Calculated properties

formula & space group & case & functional & result \\
\hline
(0001)-oriented PrTh surface & No. 166 & - & r2SCAN & H adsorption energy (r2SCAN) -0.80 eV \\
(0001)-oriented Fe$_3$SnGe$_2$ surface & No. 191 & - & r2SCAN & H adsorption energy (r2SCAN) -0.76 eV; O adsorption energy (r2SCAN) -0.23 eV; r²SCAN adsorption energy difference ΔE_H* − ΔE_O* -0.53 eV \\
(110)-oriented Y$_2$Ru$_2$O$_7$ surface & No. 227 & - & r2SCAN & H adsorption energy (r2SCAN) -1.00 eV; CH$_3$ adsorption energy (r2SCAN) 0.12 eV; E$_{ads}$(H) − E$_{ads}$(CH$_3$) (r²SCAN) -1.12 eV \\
(101)-oriented CoNiSi$_4$ surface & No. 123 & - & r2SCAN & H adsorption energy (r2SCAN) -0.33 eV; O adsorption energy (r2SCAN) 0.28 eV; r²SCAN adsorption energy difference ΔE_H* − ΔE_O* -0.62 eV \\
(100)-oriented Fe$_3$Co surface & No. 123 & - & r2SCAN & H adsorption energy (r2SCAN) -0.77 eV; S adsorption energy (r2SCAN) -2.59 eV; r²SCAN adsorption energy difference ΔE_H* − ΔE_S* 1.82 eV \\
Pd$_5$Si & No. 12 & - & r2SCAN & H adsorption energy (r2SCAN) -0.57 eV \\
(0001)-oriented MAX-phase Zr$_2$GaC surface & - & slab: large & r2SCAN & H adsorption energy (r2SCAN) -1.55 eV \\
TaNb & Pm-3m & (110) surface, slab: large & r2SCAN & H adsorption energy (r2SCAN) -1.11 eV; S adsorption energy (r2SCAN) -3.49 eV; r²SCAN adsorption energy difference ΔE_H* − ΔE_S* 2.38 eV \\
(110)-oriented Hf$_2$MoTl surface & No. 225 & slab: large & r2SCAN & H adsorption energy (r2SCAN) -1.16 eV; N adsorption energy (r2SCAN) -2.69 eV; r²SCAN adsorption energy difference ΔE_H* − ΔE_N* 1.54 eV \\
Ti3PdO & I4/mcm & (001) surface & r2SCAN & H adsorption energy (r2SCAN) -1.199 eV \\
(111)-oriented Ta$_3$Zn$_3$C surface & No. 227 & - & r2SCAN & H adsorption energy (r2SCAN) -1.34 eV \\
(101)-oriented Ca$_2$Rh$_3$Ge$_5$ surface & No. 72 & - & r2SCAN & H adsorption energy (r2SCAN) -0.41 eV; S adsorption energy (r2SCAN) -1.34 eV; r²SCAN adsorption energy difference ΔE_H* − ΔE_S* 0.93 eV \\